Calculated properties

With GGA-PBEsol, we obtain for hexagonal Ni3Si2Y (P6/mmm) a C33 of 332.3 GPa, a C44 of 94.67 GPa, a νH of 0.288, an isotropic aggregate VP of 6.497 km s⁻¹, a transverse elastic wave velocity in the polycrystal of 3.543 km s⁻¹ and an elastic Debye temperature θD of 493.5 K.

Calculations on a neutral sodium-on-barium antisite (site 1 of 2) in trigonal Ba3NaO9Ta2 (P-3m1) (30-atom cell, from the pure elements) with SCAN (remark: doubtful: it includes the strain energy of another functional's geometry) yield an E_f of 5.64 eV.